First-principles data

cyclo[CH2CH2CH2CH2CH2CH2CHCH] adsorbed on Al/Cu-terminated η2-CuAl(001) (axes b < c < a); optB88-vdW//rev-vdW-DF2 (remark: the same calculation in rev-vdW-DF2 missed its lab check on binding energies); ΔG of adsorption at 200 °C and a pressure of 10 Pa, harmonic adsorbate model -0.17 eV; ΔG of adsorption at 300 °C and a pressure of 10 Pa, harmonic adsorbate model 0.12 eV; ΔG of adsorption at 400 °C and a pressure of 10 Pa, harmonic adsorbate model 0.40 eV
NH-precovered Ru(0001) (7.9 NH per nm²) with adsorbed Ru(CO)4, lateral cell area: 1.02 nm²; rev-vdW-DF2 (remark: a ligand is bound by another atom than usual; the layer rearranges into a higher form than its reference, and a lower one may exist); shortest adsorbate-surface Ru-Ru bond length 2.71 Å; d(C_ads–Ru_surf), shortest 2.04 Å; d(O_ads–Ru_surf), shortest 2.21 Å; length of the longest Ru-C bond within the adsorbed species 1.96 Å; length of the longest C-O bond within the adsorbed species 1.26 Å; length of the Ru–O bond in the adsorbed state 2.24 Å